Computed values

Calculations on Sb on Si's site in 2H-SiC (P63mc) with a hydrogen-like model (on r2SCAN's band mass) (remark: a hydrogen-like estimate) yield a donor level below the CBM (HSE06) of 0.05 eV and a distance of the deepest charge transition level from the closer band edge, calculated with HSE06 of 0.05 eV.
Calculations on the (001) surface of Sc5S7 (C2/m) with PBEsol yield a specific surface energy of 0.58 J m-2.
Calculations on a (111)-oriented surface of Ta$_2$OsB$_2$ (tantalum osmium boride) (P4/mnc) with r2SCAN yield a specific surface energy of 3.14 J m-2.
Calculations on ordered HgSe$_{0.2}$S$_{0.8}$ (R3m) with r2SCAN+rVV10 yield a net magnetization of 0.00 μB/atom.
Calculations on a (100)-oriented surface of cubic Laves phase Mg$_2$La with r2SCAN yield a specific surface energy of 0.91 J m-2.
With r2SCAN+U, we obtain for a (100)-oriented surface of Ca$_2$CrO$_4$ (calcium chromium oxide) (Pna2$_1$) an E$_{ads}$(H) on an anion of -0.87 eV.
With r2SCAN, we obtain for CeZnGe$_2$ (cerium zinc germanide) (I4/mmm) a largest atomic magnetic moment of 0.68 μ_B, a J$_s$ of 0.00 T, an absolute DOS spin polarization at E$_F$ of 0.00 % and an energy of the lowest non-ferromagnetic order relative to the ferromagnetic state of -14 meV per magnetic atom.
Calculations on the B$_{i}$ defect in ZrTa$_2$C (zirconium tantalum carbide) (Cmmm) with r2SCAN yield a B binding energy (one added atom) of 0.14 eV, a lattice volume expansion due to a single boron interstitial of 9.2 Å^3 and a net spin moment change of the simulation cell after inserting one boron atom of 0.00 μ_B.
Calculations on LiGdO2 (Pnma) with r2SCAN yield a net magnetization of 0.00 μB/atom.
Calculations on cubic PbTiO3 (Pm-3m) with HSE06 yield a theoretical minimum vertical gap between the valence and conduction bands of 2.74 eV.
With r2SCAN, we obtain for a (170)-oriented surface of Y$_3$Pd$_2$In$_3$ intermetallic (Cmcm) a work function Φ of 3.44 eV.
With r2SCAN+rVV10, we obtain for TbFeSi (terbium iron silicide) (P4/nmm) a mass density of 7.45 g/cc, a signed distance to the hull of all other phases (positive above) of 58 meV/atom and a total density of states (TDOS) at E$_F$ of 0.78 per eV per atom.
Calculations on the (110) surface of B2 RuAl (Pm-3m) with r2SCAN yield a work function Φ of 4.77 eV.
Calculations on YNb3O9 (C2/c) with r2SCAN yield an atomic volume of 20.6 Å^3/atom.
Calculations on wolframite-type iron tungstate with r2SCAN+rVV10 yield a mass density of 7.74 g/cc, a signed distance to the hull of all other phases (positive above) of -21 meV/atom and a cohesive energy E$_c$ of 6.20 eV atom⁻¹. As measured, FeWO4 (P2/c) has a density of 7.51 g/cm³ (ferberite, 298 K).
With band alignment in G0W0 (on r2SCAN's bands), we obtain for the (010) surface of Li2In2SiS6 (Cc) a G0W0 ionization potential of 8.01 eV and an EA (G0W0) of 4.15 eV.
With r2SCAN, we obtain for Mn$_3$CoB$_4$ (manganese cobalt boride) (Pm) a bulk modulus K of 260 GPa.
Calculations on calcium selenite (P2$_1$/c) with DD-r2SCANH with spin-orbit coupling yield a theoretical E$_{gap}$ of 7.29 eV.
Calculations on the O$_{i}$ defect in In$_2$Ag$_2$Te$_3$Se (C2) with r2SCAN+rVV10, against HSE06's band edges yield an acceptor charge transition level referenced to the VBM of 0.92 eV and an ionization energy of the deepest defect level, measured from the nearer band edge of 0.03 eV.
With r2SCAN, we obtain for DyAsTe (Pnma) (remark: 4f levels left out) a theoretical E$_{gap}$ of 0.34 eV.
With HSE06, we obtain for K$_6$CdBr$_8$ (potassium cadmium bromide) (Fm-3m) a theoretical minimum vertical gap between the valence and conduction bands of 4.68 eV.
With PBEsol, we obtain for TaCo$_3$Ga$_2$ intermetallic (P-3m1) an elastic shear modulus of 89 GPa and a Young's modulus E of 235 GPa.
With HSE06, we obtain for K$_2$AgTaTe$_4$ (potassium silver tantalum telluride) (Fddd) a theoretical minimum vertical gap between the valence and conduction bands of 2.02 eV and a theoretical energy gap including spin-orbit interaction of 1.96 eV.
Calculations on ZnSb$_4$N$_6$H$_{18}$S$_7$ (P-1) with r2SCAN+D4 yield a mass density of 2.92 g/cc and a signed distance to the hull of all other phases (positive above) of -13 meV/atom.